DFT results

According to PET-MAD, hexagonal TiVB₄ (P6/mmm, hexagonal) (temperature: 1600) has a mean linear thermal expansion from 300 K to 1600 K in dynamics under a universal potential of 10.4 10⁻⁶/K and a largest less least expansion among the cell's axes, from 300 K to 1600 K, in dynamics under a universal potential of 5.6 10⁻⁶/K.